{"formula": "SnInAsSe", "sg": "P3m1", "xc": "r²SCAN+rVV10", "cell volume per atom [Å³/atom]": 29}
{"formula": "In5NiZr", "sg": "P4/mmm", "xc": "DFT (r2SCAN)", "shear modulus G [GPa]": 25.9, "elastic modulus [GPa]": 70.6, "Poisson coefficient": 0.36, "mass per unit volume [g/cm3]": 8.15, "hydrostatic bulk modulus [GPa]": 85.2, "A_U": 0.93}
{"formula": "CsBaFe3F12", "sg": "C2/c", "xc": "r²SCAN+U", "energy offset ΔE to the next same-spin valence band [eV]": 0.00}
{"formula": "NiRh4Pt4", "sg": "I4/mmm", "xc": "DFT (r2SCAN)", "Ni 3d PDOS per atom integrated over occupied states": 8.7, "band center ε_3d − E_F of occupied Ni states [eV]": -2.22, "Rh 4d PDOS per atom integrated over occupied states": 8.2, "band center ε_4d − E_F of occupied Rh states [eV]": -2.92, "Pt 5d PDOS per atom integrated over occupied states": 8.9, "band center ε_5d − E_F of occupied Pt states [eV]": -3.71}
{"formula": "PbInOsTh2", "sg": "P21/m", "xc": "DFT (r2SCAN)", "g(E_F) [per eV per atom]": 0.61}
{"formula": "CuRuNi6", "sg": "P4/mmm", "xc": "DFT (r2SCAN)", "cell volume per atom [Å³/atom]": 11}
{"formula": "AgMg6Sc", "sg": "P4/mmm", "xc": "DFT (r2SCAN)", "dip position in the reflection spectrum [nm]": 420, "reflectance at the dip minimum [%]": 68}
{"formula": "Fr4O5At", "sg": "I4", "xc": "hybrid DFT (HSE06)", "calculated lowest direct bandgap [eV]": 1.61, "calculated energy gap including spin-orbit interaction [eV]": 1.59}
{"formula": "CdSnTeO6", "sg": "P321", "xc": "DFT (r2SCAN)", "cell volume per atom [Å³/atom]": 13}
{"formula": "CoAg7F12", "sg": "P-1", "xc": "r²SCAN+U", "shear modulus G [GPa]": 12.4, "elastic modulus [GPa]": 34.5, "Poisson coefficient": 0.39, "mass per unit volume [g/cm3]": 6.22, "hydrostatic bulk modulus [GPa]": 45.5, "A_U": 2.8}
{"formula": "Sn2Pd9Zr", "sg": "P4/mmm", "xc": "DFT (r2SCAN)", "dip position in the reflection spectrum [nm]": 620, "reflectance at the dip minimum [%]": 60}
{"formula": "K3TiO4F3", "sg": "Cmcm", "xc": "DFT (r2SCAN)", "E_form [eV/atom]": -2.5}
{"formula": "ZnNiU", "sg": "P-62m", "xc": "DFT (r2SCAN)", "g(E_F) [per eV per atom]": 0.63}
{"formula": "CoIr2Pd", "sg": "R-3m", "xc": "DFT (r2SCAN)", "reflectance at 450 nm [%]": 69, "reflectance at 550 nm [%]": 74, "reflectance at 633 nm [%]": 78, "reflectance at 650 nm [%]": 78}
{"formula": "PuLaK2O6", "sg": "Fm-3m", "xc": "hybrid DFT (HSE06)", "calculated lowest direct bandgap [eV]": 3.36}
{"formula": "IrNb14Ti", "sg": "Cmmm", "xc": "DFT (r2SCAN)", "net spin moment [Bohr magnetons per atom]": 0.1}